compound; symmetry; system; theory; remark; formation enthalpy [eV]
Ga5AlP3As3; #156; neutral missing As atom (v_As) (site 1 of 3), 36-atom supercell, referenced to the pure elements; DFT (PBEsol); doubtful; 3.1
MgAgCl3; #11; neutral missing Ag atom (v_Ag), 40-atom supercell, referenced to the pure elements; DFT (r2SCAN); -; 1.4
LaAg2Al3; P6/mmm; neutral Al-on-Ag antisite, 36-atom cell, from the pure elements; DFT (r2SCAN); -; 0.5
In2Ga3AlAs6; #3; neutral missing In atom (v_In), 24-atom supercell, referenced to the pure elements; DFT (PBEsol); doubtful: it relaxed to a cell whose proportions differ from the given one's by over 8%; 3.2
HfAuAg; #129; neutral Ag-on-Au antisite defect (Ag_Au), 24-atom supercell, referenced to the pure elements; PET-OMat-S (machine-learned potential); -; 0.8
Ba4PtPdBr2; #10; neutral missing Pt atom (v_Pt), 32-atom supercell, referenced to the pure elements; DFT (PBEsol); -; 1.7
ScHf2Ir9; P4/mmm; neutral Ir vacancy (site 1 of 4), 24-atom cell, from the pure elements; DFT (PBEsol); -; 2.8
Ta2MoAlN2; #129; neutral interstitial C atom (C_i), 48-atom supercell, referenced to the pure elements; DFT (PBEsol); doubtful; 1.3
RbBeCl3; C2/m; neutral H interstitial, 30-atom cell, from the pure elements; DFT (PBEsol); -; 2.4
beryllium hydride; #122; neutral missing Be atom (v_Be), 48-atom supercell, Be-rich conditions; hybrid DFT (HSE06); doubtful: it includes the strain energy of another functional's geometry; 2.6
TaRuPtPd; #47; neutral Ru-on-Ta antisite defect (Ru_Ta), 32-atom supercell, referenced to the pure elements; DFT (r2SCAN); -; 3.6
CoAl2; P4/mmm; neutral Co interstitial, 24-atom cell, Al-rich; hybrid DFT (HSE06); doubtful: it includes the strain energy of another functional's geometry; 0.4